First-principles data

| compound | system | theory | remark | result |
|---|---|---|---|---|
| a-MoO₃ surface (4.1 OH nm⁻²) representing the native oxide of molybdenum | reaction O-H* + Ru(EtCp)2 → O-Ru(EtCp)* + EtCpH (Ru(EtCp)2 = bis(ethylcyclopentadienyl)ruthenium) at a full inhibitor layer of pyridine (bound by pyridine → C5H4N* + H*; 2.0 per nm²), cell footprint 1.46 nm², gas pressure set to 10 Pa | transition-state theory on rev-vdW-DF2//r2SCAN+rVV10 | not checked against measurements; a higher saddle may lie on the way; no saddle was found; one patch of a glass that a learned potential made; the products lie above the transition state; with estimated vibrations | log10 of the reaction probability per collision (250 °C) -12.1 |
| amorphous Al2O3 with 7.2 OH per nm² | reaction O-H* + SiHCl3 → O-SiHCl2* + HCl, 1.11 nm² cell, gas at 10 Pa | transition-state theory on ωB97M-V//r2SCAN+rVV10 | r2SCAN+rVV10 missed its lab check on sticking probabilities; a lower path may exist; an adduct forms first, over the path's highest saddle; one patch of a glass that a learned potential made; other bonds change too; the slab has a lower form | log10 of the reaction probability per collision (250 °C) -1.0 |
| bare TiN(100) surface | reaction [C6H6N]* + WOCl4 → Cl* + [C6H6N]WOCl3 at a full inhibitor layer of aniline (bound by aniline → C6H6N* + ½ H2; 4.5 per nm²), cell footprint 1.78 nm², gas pressure set to 10 Pa | transition-state theory on optB88-vdW//r2SCAN+rVV10 | not checked against measurements; from a constrained structure, not a true saddle; the top may be a constrained point on the way into the layer; with estimated vibrations | log10 of the reaction probability per collision (400 °C) -12.3 |
| hydroxylated SiO₂(101) in the α-cristobalite phase with 4.9 single (Q³) silanol sites per nm² | reaction O-H* + Hf(NEtMe)4 → O-Hf(NEtMe)3* + HNEtMe (Hf(NEtMe)4 = tetrakis(ethylmethylamido)hafnium), cell footprint 1.63 nm², gas pressure set to 10 Pa | transition-state theory on ωB97M-V//r2SCAN+rVV10 | r2SCAN+rVV10 missed its lab check on sticking probabilities; an upper limit; no saddle was found | log10 of the reaction probability per collision (250 °C) 0.0 |
| clean (110) surface of molybdenum | reaction [C8H17O3P]H* + MoCl5 → [C8H17O3P]MoCl4* + HCl at a full inhibitor layer of octylphosphonic acid (bound by OctPO3H2 → PC8H18O3* + ½ H2; 5.9 per nm²), cell footprint 1.54 nm², gas pressure set to 10 Pa | transition-state theory on r2SCAN+rVV10 | not checked against measurements; from a constrained structure, not a true saddle; with estimated vibrations | log10 of the reaction probability per collision (400 °C) -54.6 |
| clean (110) surface of tungsten | reaction WOCl4 → WOCl3* + Cl* at a full inhibitor layer of (dimethylamino)trimethylsilane (bound by SiMe3(NMe2) → SiC5H14N* + ½ H2; 2.0 per nm²), cell footprint 1.48 nm², gas pressure set to 10 Pa | transition-state theory on rev-vdW-DF2//r2SCAN+rVV10 | not checked against measurements; from a constrained structure, not a true saddle; may include the layer's own decomposition; with estimated vibrations | log10 of the reaction probability per collision (400 °C) 0.0 |